Computed values

At the HISS+SOC level, a (11-20)-oriented LuLiTe2 surface (R-3m) (t_film = 6.3 Å) shows a calculated electronic band gap of 1.7 eV.